DFT results

We ran r2SCANh on a neutral O vacancy (V$_{O}$) (3-fold site) in TiCu$_3$O$_4$ (P2/m) (32-atom cell) and found that its calculated widest band gap in the vicinity of the Fermi level is 0.827 eV, its calculated energy gap between occupied and unoccupied states is 0.827 eV, its total magnetic moment per cell is 2 μ_B and its highest spin magnetic moment among all atomic sites is 0.701 μ_B. In experiments on undoped TiCu3O4 (phase not stated), the optical gap is 2.15 eV ((Ahν)^1/2 plot, UV-Vis DRS Tauc plot). We ran HSE06 on a neutral O vacancy (next to 1 Zn) in CdZn3SnO6 (R3m) (33-atom cell) and found that its calculated widest band gap in the vicinity of the Fermi level is 1.835 eV and its calculated energy gap between occupied and unoccupied states is 1.835 eV.